Simulation summary

* FeRb₂Se₂O₆ in #166: PBE+U average volume per atom 17.0 Å³/atom
* NiCo₂ in #140: PET-OMat-S (machine-learned potential) lowest zone-center optical phonon frequency (negative if imaginary) 54.37 cm-1
* chalcopyrite SnMgAs₂, at the lattice parameters of CdSnAs₂: revPBE calculated band gap 0.21 eV
* PdPtTi₂Si₂ in #31: PET-OMat-S (machine-learned potential) enthalpy of formation -0.92 eV atom⁻¹
* ordered Nb₀.₂₅Ta₀.₇₅Si in #47: PBEsol density of electronic states g(E) within roughly 0.2 eV on either side of the Fermi level 0.410 states/eV per atom
* Sn₄AuGd₂ in #115, at the lattice parameters of Gd₂AuBi₄: PBEsol largest atomic spin magnetic moment 6.790 μ_B
* InSe in Pnma: MACE-MPA-0 (machine-learned potential) average volume per atom 26.7 Å³/atom
* Bi₃Al₂In in #119: PBEsol (remark: doubtful) c44 24.92 GPa, Poisson's ratio (Hill) 0.304, aggregate compressional wave velocity V_P 3.158 km/s, isotropic aggregate V_S 1.675 km/s, Debye temperature from elastic wave velocities 172.3 K
* MgZn5O6 in P3m1, +1% biaxial strain in the (0001) plane: PBE a-axis lattice constant 3.324 Å, lattice constant c 15.67 Å, ρ_calc 4.952 g/cm3, average nearest-neighbor distance ⟨d_NN⟩ 2.008 Å, minimum first-shell coordination distance d_min of O 1.996 Å, longest center-to-vertex distance in the O coordination polyhedron 2.022 Å
* CoNiSi4 in P4/mmm, -1.2% biaxial strain in the (001) plane: revPBE average volume per atom 13.1 Å³/atom
* CoGe₂ in #164: PBE magnetization M 0.10 μB per atom
* Pb₂Ge₃C₅ in #5: LAK electron band mass 0.13 m₀